compound & case & theory & remark & result \\
\hline
the reaction MoO(CH3)F3* + H* → MoOF3* + CH4* on Mo(110) & - & optB88-vdW//rev-vdW-DF2 & this method puts whole depositions too far uphill & energy change of the surface reaction, each species adsorbed on its own 0.02 eV \\
amorphous phase of MgSiO$_3$ & reaction Si-O + H2O → Si-OH + H-O of one molecule with one Si-O bond, for one representative 1.62 Å Si–O bond, attacked Si coordinated by 4 O, leaving O by 2 Si, Si–O–Si angle 122° & r2SCAN+rVV10 & this method missed its lab check on reaction energies; a learned potential made the glass; other bonds change too; the search is unsure in glasses with a metal; the attacked bond doesn't fully break & ΔE$_{rxn}$ (vs. free molecule + empty glass, negative = favourable) 0.69 eV \\
reaction Ti(CH3CH(CH3)O)3(NH3)* → Ti(CH3CH(CH3)O)3* + NH3* on N/Ti-terminated TiN(100) & - & optB88-vdW//rev-vdW-DF2 & this method puts whole depositions too far uphill & energy change of the surface reaction, each species adsorbed on its own 0.16 eV \\
H-covered 4H-SiC(0001) with bilayer steps & reaction NH3(g) + H* → NH2* + H2(g) (exchange with a surface group; the two bonds swap partners) at a surface C atom at a step's edge, 2.62 nm² cell & r2SCAN+rVV10 & not checked against measurements & reaction energy ΔE, separated reactants → separated products 1.47 eV \\
the reaction CH2CHCH2O* → CH2CHCHO* + H* on Cu(111) & - & optB88-vdW//rev-vdW-DF2 & not checked against measurements & energy change of the surface reaction, each species adsorbed on its own 0.27 eV \\
dissociation of BHN(C(CH$_3$)(NCH$_3$))(CH$_3$)* into Me-amd* and BH* on Ir(111) & Me-amd: N,N'-dimethylacetamidinate & optB88-vdW//rev-vdW-DF2 & not checked against measurements & energy change of the surface reaction, each species adsorbed on its own -0.13 eV \\
bare W(110) & reaction AlMe2(OiPr) → AlMe(OiPr)* + Me* (AlMe2(OiPr) = isopropoxodimethylaluminium), 1.13 nm² cell & r2SCAN+rVV10 & not checked against measurements & energy change from isolated reactants to adsorbed products, surface annealed -3.46 eV \\
amorphous Si$_2$N$_2$O substrate exposing 1.7 NH$_2$, 3.4 OH and 3.4 NH sites per square nanometer & reaction PH3 → PH2* + H* (with the H going to the surface's N or O, opening one of the surface's Si-N bonds), supercell area of 1.18 nm² & HSE06-D3(BJ)//r2SCAN+rVV10 & not checked against measurements; its edge-sharing tetrahedra may be unusually reactive; one patch of a glass that a learned potential made; the slab has a lower form & energy of the adsorbed products relative to the separated reactants 0.08 eV \\
reaction Ni(tmeda)* → Ni* + tmeda* on Ni/Si-terminated NiSi(111) & tmeda: tetramethylethylenediamine & optB88-vdW//rev-vdW-DF2 & this method puts whole depositions too far uphill & energy change of the surface reaction, each species adsorbed on its own 0.45 eV \\
reaction Mo(CH3C(CH2)(CH3)N)((CH3)3CN)(N(CH3)2)2* → Mo((CH3)3CN)(N(CH3)2)2* + CH3C(CH2)(CH3)N* on Si-terminated Mo3Si(110) & - & RPBE//rev-vdW-DF2 & this method puts whole depositions too far uphill & energy change of the surface reaction, each species adsorbed on its own -0.92 eV \\
a-Al$_2$O$_3$ slab with 7.2 surface OH per nm² & reaction [C6H4N3]* + MoO2Cl2 → Cl* + [C6H4N3]MoO2Cl at a full inhibitor layer of benzotriazole (bound by benzotriazole + OH* → C6H4N3* + H2O; 3.6 per nm²), less one molecule per cell,, supercell area of 1.11 nm² & ωB97M-V//r2SCAN+rVV10 & not checked against measurements; one patch of a glass that a learned potential made; the slab has a lower form & energy of the adsorbed products relative to the separated reactants -0.17 eV; overall reaction energy, separated reactants to separated products 0.83 eV \\
the reaction Al(CH3CH(CH2)CH3)2I* → Al(CH3CH(CH2)CH3)I* + CH3CH(CH2)CH3* on Al-terminated γ-TiAl(110) & - & RPBE//rev-vdW-DF2 & this method puts whole depositions too far uphill & energy change of the surface reaction, each species adsorbed on its own -0.46 eV \\